Simulation summary

## a-In–Ga–Zn–O with cation ratio In:Ga:Zn = 2:1:2, O atom (neighbours Zn at 2.03 Å (which has 4 O), In at 2.09 Å (5 O), In at 2.12 Å (5 O), In at 2.34 Å (6 O); 2.43 Å from the defect) at an O vacancy (charge +2; the missing O was bonded to 2 In and 2 Zn; nearest metals In at 2.4 Å, Zn at 2.7 Å, In at 2.8 Å, Zn at 3.2 Å and In at 3.6 Å)
HSE06 on r²SCAN geometries results
remark: such values missed their lab check; a learned potential made the glass; includes a lasting rearrangement of the glass
NQCC C_Q for ¹⁷O: 2.81 MHz
asymmetry parameter η of the electric field gradient tensor: 0.73